surface reaction CHCHC(O)CCHC* + O* ⟶ CCHC(O)CCHC* + OH* on the Mo(110) slab
functional: harmonic transition-state theory on optB88-vdW//rev-vdW-DF2
remark: the same calculation in rev-vdW-DF2 missed its lab check on barriers
lg(k_f/s⁻¹) at 200 °C, site-normalised, unit coverages: -3.1
lg(k_f/s⁻¹) at 300 °C, site-normalised, unit coverages: -0.2
lg(k_f/s⁻¹) at 400 °C, site-normalised, unit coverages: 1.8
base-10 logarithm of the per-site reverse rate constant in s⁻¹ at 300 °C and unit coverages: 7.7

reaction Rh(cod)(Cp)* + H* → Rh(cod)* + CpH* on Rh(111), cod: 1,5-cyclooctadiene
functional: harmonic transition-state theory on optB88-vdW//rev-vdW-DF2
remark: the same calculation in rev-vdW-DF2 missed its lab check on barriers; the path may rise further; only an estimate, as no saddle converged
lg(k_f/s⁻¹) at 200 °C, site-normalised, unit coverages: 2.8
lg(k_f/s⁻¹) at 300 °C, site-normalised, unit coverages: 4.5
lg(k_f/s⁻¹) at 400 °C, site-normalised, unit coverages: 5.7
base-10 logarithm of the per-site reverse rate constant in s⁻¹ at 300 °C and unit coverages: -8.2

the reaction Si2H6* → SiH3SiH2* + H* on Ru(0001) precovered with 11.8 Si per nm², 1.02 nm² cell
functional: harmonic transition-state theory on optB88-vdW//rev-vdW-DF2
remark: the same calculation in rev-vdW-DF2 missed its lab check on clean surfaces' barriers; the layer has a lower arrangement that the search missed
log10 of the rate constant of the forward reaction in s⁻¹ at 200 °C: 9.7
log10 of the rate constant of the forward reaction in s⁻¹ at 300 °C: 10.0
log10 of the rate constant of the forward reaction in s⁻¹ at 400 °C: 10.3
log10 of the reaction probability per gas-surface collision at 300 °C: -1.5

the reaction Ir(CH2CHCHCH2)(Cp)* → Ir(Cp)* + CH2CHCHCH2* on Ir(111)
functional: harmonic transition-state theory on optB88-vdW//rev-vdW-DF2
remark: the same calculation in rev-vdW-DF2 missed its lab check on barriers; only an estimate, as no saddle converged
log10 of the rate constant of the forward reaction in s⁻¹ at 200 °C: 6.4
log10 of the rate constant of the forward reaction in s⁻¹ at 300 °C: 7.5
log10 of the rate constant of the forward reaction in s⁻¹ at 400 °C: 8.2
base-10 logarithm of the per-site reverse rate constant in s⁻¹ at 300 °C and unit coverages: -19.4
log10 of the reaction probability per gas-surface collision at 300 °C: -1.3

SiBrCl₂* → SiBrCl* + Cl* on the Si-terminated tetragonal MoSi₂(112) surface
functional: harmonic transition-state theory on optB88-vdW//rev-vdW-DF2
remark: the same calculation in rev-vdW-DF2 missed its lab check on barriers; the saddle is mainly another motion than the bond's breaking
log10 of the rate constant of the forward reaction in s⁻¹ at 200 °C: 9.1
log10 of the rate constant of the forward reaction in s⁻¹ at 300 °C: 9.7
log10 of the rate constant of the forward reaction in s⁻¹ at 400 °C: 10.0
base-10 logarithm of the per-site reverse rate constant in s⁻¹ at 300 °C and unit coverages: 7.1

NH₂N* → NHN* + H* on the Mo/N-terminated β-Mo₂N(001) surface
functional: harmonic transition-state theory on optB88-vdW//rev-vdW-DF2
remark: the same calculation in rev-vdW-DF2 missed its lab check on barriers
log10 of the rate constant of the forward reaction in s⁻¹ at 200 °C: 6.3
log10 of the rate constant of the forward reaction in s⁻¹ at 300 °C: 7.5
log10 of the rate constant of the forward reaction in s⁻¹ at 400 °C: 8.3
base-10 logarithm of the per-site reverse rate constant in s⁻¹ at 300 °C and unit coverages: 0.0